* interface between Ru3Pb and SiO2: r2SCAN meta-GGA (remark: a learned potential made the glass) effective work function 4.168 eV, work function of the parted electrode 4.174 eV, unrelaxed work of separation 0.048 J/m²